Simulation summary

We ran r²SCAN on Sc3Fe2Ge4 in P-1 and found that its Bader volume averaged over Sc sites is 11.6 Å^3, its Bader volume averaged over Fe sites is 13.8 Å^3 and its Bader volume averaged over Ge sites is 23.0 Å^3. When cubic intermetallic HfNi2Zn in Fm-3m is calculated with r²SCAN, the Bader volume averaged over Hf sites is 12.8 Å^3, the Bader volume averaged over Ni sites is 14.3 Å^3 and the Bader volume averaged over Zn sites is 12.8 Å^3. We ran r²SCAN on monoclinic Ba2Rh3O8 (barium rhodium oxide) in C2/m and found that its Bader volume averaged over Ba sites is 25.2 Å^3, its Bader volume averaged over Rh sites is 11.7 Å^3 and its Bader volume averaged over O sites is 13.3 Å^3. We ran r²SCAN on orthorhombic YRhSi3 (yttrium rhodium silicide) in Cmmm and found that its Bader volume averaged over Y sites is 15.0 Å^3, its Bader volume averaged over Rh sites is 21.7 Å^3 and its Bader volume averaged over Si sites is 17.2 Å^3. We ran r2SCAN+rVV10 on monoclinic Nb2VS6 (niobium vanadium sulfide) in C2/m and found that its Bader volume averaged over Nb sites is 11.8 Å^3, its Bader volume averaged over V sites is 9.4 Å^3 and its Bader volume averaged over S sites is 24.3 Å^3. We ran r²SCAN on Zr6Ti4Al3Sb3 in P-62m and found that its Bader volume averaged over Zr sites is 18.7 Å^3, its Bader volume averaged over Ti sites is 12.8 Å^3, its Bader volume averaged over Al sites is 22.6 Å^3 and its Bader volume averaged over Sb sites is 28.9 Å^3. When triclinic MnKP2Se7 in P1 is calculated with r2SCAN+rVV10, the Bader volume averaged over K sites is 23.0 Å^3, the Bader volume averaged over Mn sites is 11.5 Å^3, the Bader volume averaged over P sites is 14.9 Å^3 and the Bader volume averaged over Se sites is 32.6 Å^3. We ran r2SCAN+rVV10 on rhombohedral SrPb2Sb2 (strontium lead antimonide) in R-3m and found that its Bader volume averaged over Sr sites is 21.1 Å^3, its Bader volume averaged over Pb sites is 32.2 Å^3 and its Bader volume averaged over Sb sites is 43.4 Å^3. When hexagonal intermetallic YSc2Zn6 in P6/mmm is calculated with r²SCAN, the Bader volume averaged over Y sites is 15.6 Å^3, the Bader volume averaged over Sc sites is 12.3 Å^3 and the Bader volume averaged over Zn sites is 20.4 Å^3. We ran r2SCAN+rVV10 on monoclinic germanous chloride (GeCl2) in C2/c and found that its Bader volume averaged over Ge sites is 19.4 Å^3 and its Bader volume averaged over Cl sites is 29.8 Å^3. We ran r2SCAN+rVV10 on trigonal BaSc2P2 (barium scandium phosphide) in P-3m1 and found that its Bader volume averaged over Ba sites is 28.8 Å^3, its Bader volume averaged over Sc sites is 13.4 Å^3 and its Bader volume averaged over P sites is 36.5 Å^3. We ran r²SCAN on La2RuAgZn in P21/m and found that its Bader volume averaged over La sites is 24.9 Å^3, its Bader volume averaged over Ru sites is 24.2 Å^3, its Bader volume averaged over Ag sites is 29.1 Å^3 and its Bader volume averaged over Zn sites is 18.4 Å^3. We ran r²SCAN on hexagonal ordered Mg2RhGa0.5Al0.5 in P-6m2 and found that its Bader volume averaged over Mg sites is 6.8 Å^3, its Bader volume averaged over Rh sites is 39.5 Å^3, its Bader volume averaged over Ga sites is 20.8 Å^3 and its Bader volume averaged over Al sites is 12.9 Å^3. When orthorhombic intermetallic Pd5AuAl6 in Cmmm is calculated with r²SCAN, the Bader volume averaged over Pd sites is 21.7 Å^3, the Bader volume averaged over Au sites is 24.9 Å^3 and the Bader volume averaged over Al sites is 6.7 Å^3. When triclinic BiAgP2S6 in P-1 is calculated with r2SCAN+rVV10, the Bader volume averaged over Ag sites is 20.6 Å^3, the Bader volume averaged over Bi sites is 21.8 Å^3, the Bader volume averaged over P sites is 10.8 Å^3 and the Bader volume averaged over S sites is 25.9 Å^3. When YAgAu4 in F-43m is calculated with r²SCAN, the Bader volume averaged over Y sites is 15.5 Å^3, the Bader volume averaged over Ag sites is 20.3 Å^3 and the Bader volume averaged over Au sites is 20.3 Å^3.